Computed values

Calculations on interstitial Ge in TiC in Fm-3m with RPBE on r²SCAN geometries (remark: not checked against measurements; it pushes an atom of C off its site) yield a solution energy (against bulk Ge) of 5.90 eV.